First-principles data

## RbKAuAs (P21/m)
PBEsol results
remark: doubtful
direction-averaged hole mass mh (harmonic mean): 1.468 m0

## GaAl4As5 (I-4)
PBEsol results
direction-averaged hole mass mh (harmonic mean): 0.205 m0
modulus of rigidity (Hill average): 40.15 GPa
Young's modulus (Voigt–Reuss–Hill average): 101.5 GPa
Poisson's ratio νH in the Hill approximation: 0.264
Vickers hardness HV from an empirical formula: 6.063 GPa

## Cd3Zn3S4Se2 (P3m1)
r2SCAN results
direction-averaged hole mass mh (harmonic mean): 0.406 m0

## KRbCrH5 (Pmmm)
r2SCAN+rVV10 results
remark: not the ground state; doubtful
direction-averaged hole mass mh (harmonic mean): 8.737 m0

## Rb2Ga2SeTe3 (C2)
LDA results
direction-averaged hole mass mh (harmonic mean): 0.412 m0

## MgZn2Se3 (P3m1)
PBEsol results
direction-averaged hole mass mh (harmonic mean): 0.281 m0
modulus of rigidity (Hill average): 22.15 GPa
Young's modulus (Voigt–Reuss–Hill average): 58.96 GPa
single-crystal elastic constant C11: 94.39 GPa
single-crystal elastic constant C12: 42.11 GPa

## K2NaAs (F-43m)
r2SCAN results
direction-averaged hole mass mh (harmonic mean): 0.466 m0

## LuInC3N6 (R3)
r2SCAN+SOC results
direction-averaged hole mass mh (harmonic mean): 1.472 m0
formation energy referenced to the R32 phases of Lu2C3N6 and In2C3N6: 0.497 meV per atom

## BaSr3Cl4F4 (I4mm)
PBEsol results
remark: doubtful
direction-averaged hole mass mh (harmonic mean): 1.170 m0

## KNaMgTe2 (I-4m2)
WC results
direction-averaged hole mass mh (harmonic mean): 0.659 m0
modulus of rigidity (Hill average): 6.02 GPa
Young's modulus (Voigt–Reuss–Hill average): 16.35 GPa
single-crystal elastic constant C11: 40.19 GPa
single-crystal elastic constant C12: 9.43 GPa

## Bi3SbS4O4 (Amm2)
r2SCAN results
remark: doubtful: the gap is so narrow that the bands may be inverted
direction-averaged hole mass mh (harmonic mean): 0.808 m0

## NaBaSeF (P4/nmm)
PBEsol results
direction-averaged hole mass mh (harmonic mean): 0.878 m0
modulus of rigidity (Hill average): 21.20 GPa
Young's modulus (Voigt–Reuss–Hill average): 54.06 GPa
single-crystal elastic constant C11: 77.31 GPa
single-crystal elastic constant C12: 18.29 GPa

## KMg4Sb3 (R-3m)
r2SCAN results
direction-averaged hole mass mh (harmonic mean): 0.313 m0

## Pt4Se3S (I-42m)
HISS results
direction-averaged hole mass mh (harmonic mean): 0.568 m0
formation energy referenced to the P42/mmc phases of PtS and PtSe: 15.74 meV per atom

## Li2SnS3 (Imm2)
EV93 results
direction-averaged hole mass mh (harmonic mean): 1.458 m0

## CsRb2YI6 (R3)
r2SCAN results
remark: doubtful
direction-averaged hole mass mh (harmonic mean): 5.292 m0